First-principles data

At the r2SCAN+D4 level, a (001)-oriented orthorhombic InS surface (3.9 Å slab) (remark: doubtful: it includes the strain energy of another functional's geometry) shows a surface energy σ of 0.27 J/m^2. At the GGA-PBEsol level, the (100) surface of platinum indium arsenide (Pt2InAs) (No. 31) (3.7 Å slab) shows a surface energy σ of 0.92 J/m^2.